Simulation summary

Task: estimate the r²SCAN+rVV10 result for In2GeTe (I-42d, #122).
Answer: max. principal κ_L (300 K, BTE, r2SCAN) 5.66 W/mK

Task: estimate the r²SCAN result for Hg5Te4S (R3m, #160).
Answer: formation energy -0.18 eV per atom

Q: What does r²SCAN give for TaNbReB4 (Imm2)?
A: The formation energy is -0.43 eV per atom.

Task: estimate the r²SCAN+rVV10 result for Cd2GeSe4 (I-4, #82).
Answer: K_0 38 GPa

Q: What does r²SCAN, of the electrons alone, at long wavelengths give for PbNd2Si2Se8 (C2/c)?
A: The birefringence magnitude is 0.119 and the index of refraction is 2.697.

Q: What does r²SCANh give for SrMg2Ga2N4 (Cm)?
A: The theoretical bandgap energy is 3.03 eV.

Q: What does HSE give for MnBaTeO6 (P-31c, #163)?
A: The theoretical bandgap energy is 4.29 eV.

Q: What does HSE06, on the structure from r²SCAN+rVV10, of the electrons alone, at long wavelengths give for chalcopyrite zinc silicon arsenide (I-42d, #122)?
A: The HSE06-calculated refractive-index anisotropy Δn is 0.025 and the index of refraction calculated with HSE06 is 3.196.
Experiment gives it a refractive index of 3.19 (chalcopyrite, at 10600 nm).

Task: estimate the r²SCAN+D4 result for Si3Te4 (R-3m, #166).
Answer: average volume per atom 25.6 Å³ per atom

Task: estimate the Slack's formula on r²SCAN+rVV10's elastic constants result for NaMo3Se3 (P63/m).
Answer: phonon thermal conductivity at T = 300 K (Slack model) 1.3 W/mK

Q: What does r²SCAN+rVV10 give for InLaO(101) (P4/nmm, #129)?
A: The E_surf is 0.74 J/m².

Q: What does G0W0@r²SCAN give for Pt6ZrSc (P4/mmm, #123)?
A: The G0W0 quasiparticle lifetime of electrons 2 eV above the Fermi level is 17.1 fs, the inelastic mean free path (IMFP) of 2 eV electrons from G₀W₀ is 3.0 nm, the inelastic mean free path (IMFP) of 5 eV electrons from G₀W₀ is 1.1 nm, the inelastic lifetime τ of 2 eV holes in the G0W0 approximation is 7.7 fs and the hole IMFP at 2 eV (G0W0) is 2.7 nm.

Q: What does phonons alone in r²SCAN, at 300 K give for TiAl3-type Ga3Hf?
A: The r2SCAN electron mean free path at 300 K is 13.6 nm.

Task: estimate the r²SCAN+rVV10 result for Sn2Ni2TiSc (R3m, #160).
Answer: formation energy -0.62 eV per atom

Q: What does HSE give for beta′-arsenic telluride (P21/m, #11)?
A: The theoretical direct band gap is 0.72 eV and the theoretical E_g (with SOC) is 0.54 eV.
In experiments on As2Te3 (C2/m), the band gap is 1.0 eV (298 K). In experiments on As2Te3 (monoclinic, C2/m), the band gap is 1.0 eV (0 K).

Q: What does HSE give for Y2(CN2)3 (R-3c)?
A: The formation energy is -0.84 eV per atom.